1. orthorhombic LiCaGe$_2$ in Pnma: DFT-PBEsol formation energy -0.55 eV/atom
2. NaAu in P63/mmc: DFT-PBEsol formation energy -0.28 eV/atom
3. tetragonal MgBe$_2$B$_2$C in I4/mmm: DFT-r2SCAN formation energy 0.09 eV/atom
4. hexagonal RbBeSb in P6$_3$/mmc: DFT-r2SCAN formation energy -0.34 eV/atom